First-principles data

hexagonal NaAlAsH [P6$_3$mc], pressure: 6 GPa; rSCAN; computed smallest direct gap 3.209 eV
α-Bi2SeO5 [Aem2], -0.8% biaxial strain in the (100) plane; HSE06+D3(BJ); computed smallest direct gap 4.099 eV